First-principles data

formula; space group; system; theory; VBM depth below vacuum [eV]
rhombohedral SrBi2O4; R-3m, no. 166; 2D sheet, layer number N = 1; r2SCAN+D3(BJ); 4.72